Computed values

GGA-PBE predicts that a substitutional lead impurity at the indium site (site 1 of 2) in ordered In0.4Al0.6Sb (Cm, monoclinic) (1 in 6) has an a-axis lattice constant of 7.851 Å, a b lattice parameter of 4.523 Å, a lattice parameter c of 18.80 Å, a mean distance between the dopant and its 4 nearest neighbours of 2.971 Å and a relative change in volume per atom of 1.439 %.
GGA-PBEsol predicts that P substituting for N (next to 2 Hf and 4 Ti) in HfTiN2 (P4/mmm) (6.25% P) has an a-axis lattice constant of 3.120 Å, a lattice parameter c of 4.446 Å, a mean distance between the dopant and its 6 nearest neighbours of 2.374 Å and a relative change in volume per atom of 3.389 %.
GGA-PBEsol predicts that Ti2W3CN4 (P3m1, trigonal) has an a-axis lattice constant of 2.866 Å and a lattice parameter c of 13.87 Å.
GGA-PBEsol predicts that Bi3SbSe2Te4 (Cm) has an a-axis lattice constant of 20.10 Å, a b lattice parameter of 4.275 Å, a lattice parameter c of 7.388 Å, a volumetric mass density of 7.491 g/cm³, an average nearest-neighbour interatomic distance of 2.935 Å and an interaxial angle β in the conventional cell of 98.22 deg.
GGA-PBEsol gives ordered Ge0.1Si0.9 (R3m, rhombohedral) an a-axis lattice constant of 3.858 Å and a lattice parameter c of 47.22 Å.
GGA-PBEsol predicts that a (010)-cut slab of ordered BaGe0.5Si0.5 (about 8 Å thick (on the ordered crystal's own axes)) has an a-axis lattice constant of 4.169 Å, a b lattice parameter of 11.98 Å, an average nearest-neighbour interatomic distance of 2.928 Å and a vertical distance between the top and bottom atoms of 4.852 Å.
PBE+D3(BJ) predicts that Sn2S2SeTe (P3m1, trigonal) (under +1% of biaxial strain in the (0001) plane (on the ordered crystal's own axes)) has an a-axis lattice constant of 3.837 Å and a lattice parameter c of 11.90 Å.
In experiments on VNi3 (I4/mmm), a = 3.54, c = 7.22 Å (D0_22). GGA-PBE predicts that D022 VNi3 has an a-axis lattice constant of 3.529 Å and a lattice parameter c of 7.214 Å.
GGA-PBEsol gives a substitutional cadmium impurity at the indium site (next to 4 As) in In2GaPAs2 (P3m1, trigonal) (1 in 8) an a-axis lattice constant of 4.127 Å, a lattice parameter c of 10.29 Å, a mean distance between the dopant and its 4 nearest neighbours of 2.573 Å and a relative change in volume per atom of -0.730 %.
GGA-PBE predicts that Ti5C2N3 (I4/mmm) has an a-axis lattice constant of 3.026 Å and a lattice parameter c of 21.42 Å.
PBE+D3(BJ) gives As substituting for Se (site 2 of 3) in Mo3ReS5Se3 (Pm) (1 in 6) an a-axis lattice constant of 5.482 Å, a b lattice parameter of 3.171 Å, a lattice parameter c of 12.32 Å, a mean distance between the dopant and its 3 nearest neighbours of 2.548 Å and a relative change in volume per atom of -0.352 %.
GGA-PBE predicts that a substitutional chlorine impurity at the oxygen site (3-fold site) in Ba2LaNbO6 (C2/m, monoclinic) (1 in 18) has an a-axis lattice constant of 10.78 Å, a b lattice parameter of 6.103 Å, a lattice parameter c of 6.222 Å, an average distance from the dopant site to its nearest neighbor of 2.565 Å and a relative change in volume per atom of 3.650 %.
GGA-PBE predicts that a substitutional lead impurity at the indium site in InSi2TaO8 (I-4m2, tetragonal) (1 in 4) has an a-axis lattice constant of 6.641 Å, a lattice parameter c of 6.022 Å, a mean distance between the dopant and its 8 nearest neighbours of 2.350 Å and a relative change in volume per atom of 1.728 %.
PBE+D3(BJ) gives As substituting for Se (site 1 of 3) in Mo2Se3Te (Pmm2) (8.33% As) an a-axis lattice constant of 3.346 Å, a b lattice parameter of 12.75 Å, a lattice parameter c of 5.786 Å, a mean distance between the dopant and its 3 nearest neighbours of 2.537 Å and a relative change in volume per atom of -1.518 %.
GGA-PBE gives Cd2HgZn2S5 (R3m, rhombohedral) an a-axis lattice constant of 4.054 Å and a lattice parameter c of 50.22 Å.
r²SCAN gives a substitutional tin impurity at the aluminum site (site 2 of 2) in Al4Zr2C5 (R-3m, rhombohedral) (25% Sn) an a-axis lattice constant of 3.377 Å, a lattice parameter c of 42.27 Å, a mean distance between the dopant and its 4 nearest neighbours of 2.195 Å and a relative change in volume per atom of 5.325 %.
GGA-PBEsol gives Ba4GeBr4 (P-43m, cubic) an a-axis lattice constant of 7.430 Å.
GGA-PBEsol gives Ge2Si (F222, orthorhombic) (under -1% of biaxial strain in the (110) plane ({100} on the underlying cubic axes)) an a-axis lattice constant of 5.551 Å, a b lattice parameter of 5.643 Å and a lattice parameter c of 16.58 Å.
GGA-PBEsol predicts that ordered Cd0.5Hg0.5Te (P3m1, trigonal) has an a-axis lattice constant of 4.593 Å and a lattice parameter c of 7.525 Å.
GGA-PBE predicts that TaSi3C4 (P3m1, trigonal) has an a-axis lattice constant of 3.165 Å and a lattice parameter c of 10.62 Å.
GGA-PBEsol gives a substitutional niobium impurity at the tungsten site in ordered W0.5Mo0.5O3 (Pc, monoclinic) (1 in 4) (remark: doubtful: the cells may differ in a second way, such as a distortion that only some of them made, so their differences needn't come from the stated change) an a-axis lattice constant of 5.453 Å, a b lattice parameter of 5.472 Å, a lattice parameter c of 7.541 Å, a mean distance between the dopant and its 6 nearest neighbours of 1.988 Å and a relative change in volume per atom of 4.423 %.
PBE+D3(BJ) gives a substitutional iodine impurity at the selenium site (next to 1 Mo and 2 W) in TaWMo2Se8 (Pmm2, orthorhombic) (1 in 16) an a-axis lattice constant of 3.330 Å, a b lattice parameter of 12.62 Å, a lattice parameter c of 5.769 Å, a mean distance between the dopant and its 3 nearest neighbours of 2.735 Å and a relative change in volume per atom of 0.538 %.
In experiments on GeS (amorphous), the density is 3.31 g/cm³ (red-brown form, specific gravity). GGA-PBEsol predicts that GeS (R3m) has an a-axis lattice constant of 3.759 Å, a lattice parameter c of 9.398 Å, a volumetric mass density of 4.535 g/cm³, an average nearest-neighbour interatomic distance of 2.566 Å and a minimum atomic pair distance r_min of 2.566 Å.
GGA-PBEsol predicts that a substitutional arsenic impurity at the germanium site in LaRu3GeSi (P-6c2, hexagonal) (16.7% As) has an a-axis lattice constant of 5.603 Å, a lattice parameter c of 7.376 Å, a mean distance between the dopant and its 6 nearest neighbours of 2.452 Å and a relative change in volume per atom of 0.061 %.
PBE+D3(BJ) gives a substitutional titanium impurity at the hafnium site (site 2 of 2) in Hf2ZrSe3Te3 (P3m1, trigonal) (1 in 8) an a-axis lattice constant of 3.780 Å, a lattice parameter c of 19.08 Å, a mean distance between the dopant and its 6 nearest neighbours of 2.697 Å and a relative change in volume per atom of -1.176 %.
DFT-LDA predicts that a substitutional gallium impurity at the zinc site in ordered Mg0.6Zn0.4O (C2/m, monoclinic) (1 in 6) has an a-axis lattice constant of 9.887 Å, a b lattice parameter of 2.980 Å, a lattice parameter c of 7.289 Å, a mean distance between the dopant and its 6 nearest neighbours of 2.054 Å and a relative change in volume per atom of 1.838 %.
DFT-LDA gives As substituting for O (site 1 of 5) in Pb2TiVO6 (P4/mmm) (16.7% As) an a-axis lattice constant of 3.786 Å, a lattice parameter c of 9.748 Å, a mean distance between the dopant and its 2 nearest neighbours of 2.634 Å and a relative change in volume per atom of 22.12 %.
GGA-PBEsol predicts that a substitutional indium impurity at the cadmium site (4-fold site) in CdSc2O4 (R3m, rhombohedral) (1 in 4) has an a-axis lattice constant of 6.314 Å, a lattice parameter c of 16.20 Å, a mean distance between the dopant and its 4 nearest neighbours of 2.146 Å and a relative change in volume per atom of 0.982 %.
GGA-PBE gives KPb2 (Fd-3m, cubic) an a-axis lattice constant of 9.586 Å.
rev-vdW-DF2 gives WMo3S8 (Pmm2) an a-axis lattice constant of 3.168 Å, a b lattice parameter of 12.34 Å and a lattice parameter c of 5.488 Å.
GGA-PBEsol gives PtPdTe2Se2 (P3m1, trigonal) an a-axis lattice constant of 3.909 Å and a lattice parameter c of 19.62 Å.
r²SCAN predicts that Hf substituting for V in orthorhombic CrVO4 (Cmcm) (25% Hf) has an a-axis lattice constant of 5.618 Å, a b lattice parameter of 8.372 Å, a lattice parameter c of 5.998 Å, a mean distance between the dopant and its 4 nearest neighbours of 1.926 Å and a relative change in volume per atom of 1.911 %.